Calculated properties

α-cristobalite SiO2(101) with a single-silanol density of 4.9 nm⁻², band of the C-H stretch of CH bonded to two C and Ru (5 modes per cell) at the reacting site before the step O-Ru(C5H5)* + HCOOH → O-Ru(O2CH)* + CpH (earlier: RuCp2 binds at O-H and loses Cp as CpH), 1.6 nm² surface cell
functional: r2SCAN+rVV10
remark: such values missed their lab check in r2SCAN+rVV10
harmonic wavenumber of the lowest mode in the band: 3195 cm^-1
highest harmonic frequency in the band: 3223 cm^-1